gaseous RuF2Cl⁺, quintet, cation of: chlorodifluororuthenium / r2SCAN-D4//ωB97X-D3(BJ) (remark: a ground state's spin is unsure) / electronic energy of the triplet state with respect to the quintet state 0.19 eV
gaseous VMe2⁻, quintet, anion of: dimethylvanadium / ωB97M-V//ωB97X-D3(BJ) (remark: the triplet is spin-contaminated, so the true gap may differ much) / electronic energy of the triplet state with respect to the quintet state 0.16 eV
gaseous WHCl2⁻, quintet, anion of: dichlorohydridotungsten / r2SCAN-D4//ωB97X-D3(BJ) (remark: the triplet is spin-contaminated, so the true gap may differ much) / electronic energy of the triplet state with respect to the quintet state 0.46 eV
gaseous Mo(OAc)3⁻, quintet, anion of: tris(acetato)molybdenum / ωB97M-V//ωB97X-D3(BJ) / electronic energy of the triplet state with respect to the quintet state 0.32 eV
gaseous RuI3⁻, quintet, anion of: ruthenium triiodide / B2GP-PLYP-D3(BJ)//ωB97X-D3(BJ) / electronic energy of the triplet state with respect to the quintet state 0.49 eV
gaseous CoF(NH2)⁺, quintet, cation of: amidofluorocobalt / r2SCAN-D4//ωB97X-D3(BJ) (remark: the triplet is spin-contaminated, so the true gap may differ much; a ground state's spin is unsure) / electronic energy of the triplet state with respect to the quintet state 0.23 eV
gaseous TaI, name: tantalum monoiodide / r2SCAN-D4//ωB97X-D3(BJ) (remark: a ground state's spin is unsure) / electronic energy of the triplet state with respect to the quintet state 0.12 eV
gaseous ReH4⁻, quintet, anion of: rhenium tetrahydride / B2GP-PLYP-D3(BJ)//ωB97X-D3(BJ) / electronic energy of the triplet state with respect to the quintet state 0.06 eV / singlet–quintet electronic energy gap, E(singlet) − E(quintet) 0.08 eV
gaseous RuMeF, name: fluoro(methyl)ruthenium / r2SCAN-D4//ωB97X-D3(BJ) / electronic energy of the triplet state with respect to the quintet state 0.37 eV
gaseous RuOCl⁻, quintet, anion of: chlorooxoruthenium / PBE0-D3(BJ)//ωB97X-D3(BJ) / electronic energy of the triplet state with respect to the quintet state 0.42 eV
gaseous RuOI⁻, quintet, anion of: iodooxoruthenium / r2SCAN-D4//ωB97X-D3(BJ) / electronic energy of the triplet state with respect to the quintet state 0.42 eV
gaseous RuF2Cl⁻, quintet, anion of: chlorodifluororuthenium / r2SCAN-D4//ωB97X-D3(BJ) / electronic energy of the triplet state with respect to the quintet state 0.21 eV
gaseous Mn(allyl)2⁻, quintet, anion of: bis(allyl)manganese / ωB97M-V//ωB97X-D3(BJ) (remark: the triplet is spin-contaminated, so the true gap may differ much; a ground state's spin is unsure) / electronic energy of the triplet state with respect to the quintet state 0.26 eV
gaseous MoSF⁻, quintet, anion of: fluorosulfidomolybdenum / r2SCAN-D4//ωB97X-D3(BJ) (remark: a ground state's spin is unsure) / electronic energy of the triplet state with respect to the quintet state 0.47 eV
gaseous Co(NH2)2⁺, quintet, cation of: diamidocobalt / PBE0-D3(BJ)//ωB97X-D3(BJ) (remark: the triplet is spin-contaminated, so the true gap may differ much) / electronic energy of the triplet state with respect to the quintet state 0.22 eV
gaseous Mo(OH)2, name: dihydroxomolybdenum / r2SCAN-D4//ωB97X-D3(BJ) / electronic energy of the triplet state with respect to the quintet state 0.71 eV
gaseous Ru(acac)⁻, quintet, anion of: (acetylacetonato)ruthenium / ωB97M-V//ωB97X-D3(BJ) (remark: the triplet is spin-contaminated, so the true gap may differ much) / electronic energy of the triplet state with respect to the quintet state 0.20 eV
gaseous NbMe2⁻, quintet, anion of: dimethylniobium / r2SCAN-D4//ωB97X-D3(BJ) (remark: a ground state's spin is unsure) / electronic energy of the triplet state with respect to the quintet state 0.35 eV
gaseous NbF, name: niobium monofluoride / ωB97M-V//ωB97X-D3(BJ) (remark: the triplet is spin-contaminated, so the true gap may differ much) / electronic energy of the triplet state with respect to the quintet state 0.47 eV
gaseous RuO, name: ruthenium monoxide / ωB97M-V//ωB97X-D3(BJ) (remark: the triplet is spin-contaminated, so the true gap may differ much) / electronic energy of the triplet state with respect to the quintet state 0.38 eV
gaseous CoCl2Br, name: bromodichlorocobalt / ωB97M-V//ωB97X-D3(BJ) (remark: the triplet is spin-contaminated, so the true gap may differ much) / electronic energy of the triplet state with respect to the quintet state 0.46 eV
gaseous CoCl2(PH3)⁺, quintet, cation of: dichloro(phosphine)cobalt / r2SCAN-D4//ωB97X-D3(BJ) (remark: a ground state's spin is unsure) / electronic energy of the triplet state with respect to the quintet state 0.09 eV
gaseous Ru(OAc)⁻, quintet, anion of: (acetato)ruthenium / B2GP-PLYP-D3(BJ)//ωB97X-D3(BJ) (remark: the triplet is spin-contaminated, so the true gap may differ much) / electronic energy of the triplet state with respect to the quintet state 0.39 eV
gaseous Nb(SH), name: (sulfanyl)niobium / B2GP-PLYP-D3(BJ)//ωB97X-D3(BJ) (remark: the triplet is spin-contaminated, so the true gap may differ much) / electronic energy of the triplet state with respect to the quintet state 0.53 eV